Computed values

crystal & space group & system & theory & result \\
\hline
WMo3 & Cmcm & (001) surface, ending in WMo3 over WMo3 & r²SCAN & outward displacement of the outermost W atoms relative to the slab centre -0.12 Å; outward displacement of the outermost Mo atoms relative to the slab centre -0.08 Å \\
Ga$_{2}$O$_{8}$V$_{3}$ & No. 64 & (010) slab, outermost layer O, subsurface V & r²SCAN & outward displacement of the outermost O atoms relative to the slab centre -0.06 Å \\
CoF$_{6}$NaRb$_{2}$ & No. 71 & (011) slab, outermost layer half a plane of Na, subsurface Rb & r2SCAN+U & outward displacement of the outermost Na atoms relative to the slab centre -0.25 Å \\
BLaN$_{2}$ & No. 2 & (010) slab, outermost layer N, subsurface N and La$_{2}$B$_{2}$N & r²SCAN & outward displacement of the outermost N atoms relative to the slab centre -0.40 Å \\
Au$_{4}$Ca$_{3}$ & No. 148 & (11$\bar{2}$0) slab, outermost layer half a plane of Au, subsurface Ca & r²SCAN & outward displacement of the outermost Au atoms relative to the slab centre -0.31 Å \\
BaYPd2As2 & P-3m1 & (0001) surface, ending in half a plane of Ba over PdAs & r²SCAN & outward displacement of the outermost Ba atoms relative to the slab centre -0.38 Å \\
CaGeO$_{3}$ wollastonite & - & (010) slab, outermost layer Ge, subsurface CaO & r²SCAN & outward displacement of the outermost Ge atoms relative to the slab centre -0.43 Å \\
B$_{2}$GaLi$_{3}$O$_{6}$ & No. 2 & (011) slab, outermost layer Li, subsurface LiO$_{2}$ & r²SCAN & outward displacement of the outermost Li atoms relative to the slab centre -0.13 Å \\